TiMo (P2_1/m) by PBE -> V/N 16 Å^3/atom